Simulation summary

According to PBEsol, monoclinic RhCoPt$_2$ in C2/m, no. 12 (uniaxial [001] strain of -2%) has an a-axis lattice constant of 8.940 angstrom, a unit cell dimension b of 2.717 angstrom, a c lattice constant of 4.568 angstrom, a theoretical density of 16.81 g/cm³, a mean NN distance of 2.648 angstrom and a shortest center-to-vertex distance in the Pt coordination polyhedron of 2.639 angstrom.